{"formula": "Tc2Si", "sg": "#62", "xc": "DFT-r2SCAN", "bulk modulus B0 [GPa]": 244}
{"formula": "Ruddlesden-Popper Ca4Ti3O10", "xc": "r2SCAN+rVV10", "bulk modulus B0 [GPa]": 172}
{"formula": "Li2ZnSnSe4", "sg": "I-42m", "xc": "r2SCAN+rVV10", "bulk modulus B0 [GPa]": 40}
{"formula": "NaNb2O4", "sg": "#57", "xc": "DFT-r2SCAN", "bulk modulus B0 [GPa]": 105}
{"formula": "LiSrTa2O6F", "sg": "#74", "xc": "DFT-r2SCAN", "bulk modulus B0 [GPa]": 146}
{"formula": "brownmillerite Sr2In2O5", "sg": "Ima2", "xc": "DFT-PBEsol", "bulk modulus B0 [GPa]": 107}
{"formula": "Sc4Pt2In5", "sg": "#55", "xc": "DFT-r2SCAN", "bulk modulus B0 [GPa]": 84}
{"formula": "lead zirconate titanate 50/50 (Pb2ZrTiO6)", "sg": "#99", "xc": "DFT-r2SCAN", "bulk modulus B0 [GPa]": 108, "measured": "PbZr0.5Ti0.5O3 (alloy): bulk modulus 76 GPa (ceramic, sample possibly porous)"}
{"formula": "Ti3MoNi", "sg": "#160", "xc": "DFT-r2SCAN", "bulk modulus B0 [GPa]": 156}
{"formula": "NiAsO3", "sg": "#2", "xc": "r2SCAN+U", "bulk modulus B0 [GPa]": 98}
{"formula": "Ba2Cr2Ti4O13", "sg": "#12", "xc": "r2SCAN+U", "bulk modulus B0 [GPa]": 142}
{"formula": "TiTaSe", "sg": "#129", "xc": "r2SCAN+rVV10", "bulk modulus B0 [GPa]": 73}
{"formula": "La3GaO", "sg": "#221", "xc": "r2SCAN+rVV10", "bulk modulus B0 [GPa]": 75}
{"formula": "YCrB4", "sg": "#55", "xc": "DFT-PBEsol", "bulk modulus B0 [GPa]": 222}
{"formula": "CsHgIn6", "sg": "P4/mmm", "xc": "DFT-r2SCAN", "bulk modulus B0 [GPa]": 31}
{"formula": "CsScW2O8", "sg": "#164", "xc": "DFT-r2SCAN", "bulk modulus B0 [GPa]": 29}
{"formula": "diamond (carbon)", "xc": "r2SCAN+rVV10", "bulk modulus B0 [GPa]": 454, "measured": "bulk modulus 442 GPa (diamond, isothermal)"}
{"formula": "Ca2AuIn", "sg": "P4/mmm", "xc": "DFT-r2SCAN", "bulk modulus B0 [GPa]": 46}
{"formula": "SrZn4Ge2", "sg": "Cmmm", "xc": "DFT-r2SCAN", "bulk modulus B0 [GPa]": 66}
{"formula": "LiGdUF8", "sg": "#82", "xc": "r2SCAN+U", "bulk modulus B0 [GPa]": 56}
{"formula": "Y2CrSbO7", "sg": "#74", "xc": "DFT-r2SCAN", "bulk modulus B0 [GPa]": 193}
{"formula": "ZrMoN", "sg": "#129", "xc": "DFT-r2SCAN", "bulk modulus B0 [GPa]": 257}
{"formula": "Y5Sb4S", "sg": "I4/m", "xc": "DFT-r2SCAN", "bulk modulus B0 [GPa]": 68}
{"formula": "MgV4Se8", "sg": "#216", "xc": "DFT-r2SCAN", "bulk modulus B0 [GPa]": 59}
{"formula": "MgCd2ZnTe4", "sg": "#82", "xc": "r2SCAN+rVV10", "bulk modulus B0 [GPa]": 44}
{"formula": "BaAl2O(BO3)2", "sg": "#155", "xc": "DFT-r2SCAN", "bulk modulus B0 [GPa]": 96}
{"formula": "CuPtO2", "sg": "Pmna", "xc": "DFT-r2SCAN", "bulk modulus B0 [GPa]": 183}
{"formula": "B2 YIr", "sg": "Pm-3m", "xc": "DFT-r2SCAN", "bulk modulus B0 [GPa]": 137}
{"formula": "Zr3WN6", "sg": "#206", "xc": "r2SCAN+rVV10", "bulk modulus B0 [GPa]": 240}
{"formula": "Gd2WO6", "sg": "#19", "xc": "DFT-r2SCAN", "bulk modulus B0 [GPa]": 142}
{"formula": "Ca4CrN4", "sg": "#62", "xc": "DFT-r2SCAN", "bulk modulus B0 [GPa]": 69}
{"formula": "Th6MnHg2", "sg": "#189", "xc": "DFT-r2SCAN", "bulk modulus B0 [GPa]": 63}